DFT results

GeNiV (P2₁/m, #11), (110) facet, 11.3-Å-thick slab
functional: r²SCAN
average DOS within approximately ±0.2 eV of the Fermi level: 0.790 states/eV per atom

HfS₄Sb, atomically thin sheet
functional: BEEF-vdW
average DOS within approximately ±0.4 eV of the Fermi level: 0.262 states/eV per atom